First-principles data

ZnGeTeO6 (P312), neutral missing O atom (v_O) / r2SCAN / change of the net moment by a vacancy: 0.00 μB
strontium palladium oxide (Sr2PdO3) (Immm), neutral missing O atom (v_O) / r2SCAN / change of the net moment by a vacancy: 0.00 μB
silver mercury indium telluride (AgHg2InTe4) (I-42m), neutral missing Hg atom (v_Hg) / r2SCAN+rVV10 / change of the net moment by a vacancy: 0.00 μB
Fe-Co compound Fe8Co (I4/mmm), neutral missing Co atom (v_Co) / r2SCAN / change of the net moment by a vacancy: -1.13 μB
CuAu-ordered Ga0.5Al0.5As (P-4m2), neutral missing Ga atom (v_Ga) / r2SCAN / change of the net moment by a vacancy: 2.69 μB
CuSbS3 (R-3), neutral missing S atom (v_S) / HSE06+D3 / change of the net moment by a vacancy: 0.00 μB
K-Ag-Sn compound KAgSn3 (I4mm), neutral missing Sn atom (v_Sn) / r2SCAN+rVV10 / change of the net moment by a vacancy: 0.00 μB
AuTeSe (P2/c), neutral missing Te atom (v_Te) / r2SCAN+rVV10 / change of the net moment by a vacancy: 0.00 μB
samarium thorium nitride (SmTh3N4) (Pm-3m), neutral missing N atom (v_N) / r2SCAN (remark: 4f moments left out) / change of the net moment by a vacancy: 0.00 μB
Fe-Pt-Al compound Fe2Pt3Al (P4/mmm), neutral missing Al atom (v_Al) / r2SCAN / change of the net moment by a vacancy: 0.00 μB
Ca4N2S (Pnma), neutral missing N atom (v_N) / r2SCAN / change of the net moment by a vacancy: 1 μB
BaIn2P2 (P21/m), neutral In vacancy / r2SCAN / change of the net moment by a vacancy: 0.00 μB
AgSbTe (Pnma), neutral missing Sb atom (v_Sb) / r2SCAN+rVV10 / change of the net moment by a vacancy: 0.00 μB
calcium gallium nitride (Ca5Ga2N4) (Cmce), neutral missing N atom (v_N) / r2SCAN / change of the net moment by a vacancy: 0.42 μB
Rb2TeCl4 (I4/mmm), neutral missing Te atom (v_Te) / r2SCAN+rVV10 (remark: unsure) / change of the net moment by a vacancy: 0.00 μB
HoPtGa (Pnma), neutral Ho vacancy / r2SCAN (remark: 4f moments left out) / change of the net moment by a vacancy: 0.00 μB
stannite-type ZnCu2SiTe4, neutral missing Te atom (v_Te) / r2SCAN / change of the net moment by a vacancy: 0.00 μB
BiK3As6Se12 (P-3), neutral missing As atom (v_As) / r2SCAN+rVV10 / change of the net moment by a vacancy: 1 μB
PbAg2SeS2 (Cmc2_1), neutral missing Ag atom (v_Ag) / r2SCAN+rVV10 / change of the net moment by a vacancy: 0.00 μB
SnZnCuAgTe4 (I-4), neutral missing Ag atom (v_Ag) / r2SCAN+rVV10 / change of the net moment by a vacancy: 0.00 μB
maricite NaNiPO4 (Pnma), neutral O vacancy / r2SCAN+U / change of the net moment by a vacancy: 0.00 μB
lithium gallium selenide (LiGaSe2) (Pna2_1), neutral missing Ga atom (v_Ga) / r2SCAN / change of the net moment by a vacancy: 1 μB
SnAg2Te2Se (Cmc2_1), neutral missing Se atom (v_Se) / r2SCAN+rVV10 / change of the net moment by a vacancy: 0.00 μB
gold titanium nitride (AuTi5N4) (P6_3/mmc), neutral missing N atom (v_N) / r2SCAN / change of the net moment by a vacancy: 0.00 μB